We ran r2SCAN on the (110) surface of KBaHgSb (space group F-43m) (11.6 Å film) and found that its ionisation energy is 2.99 eV.